Hf₄N₅Ti in I4/mmm, neutral interstitial oxygen, pure-element reservoirs, 50-atom supercell / DFT-PBEsol / defect formation energy -0.3 eV
SnC in P63mc, neutral C vacancy (site 1 of 2), 32-atom cell, Sn-rich / PET-OMat-S (machine-learned potential) / defect formation energy 1.8 eV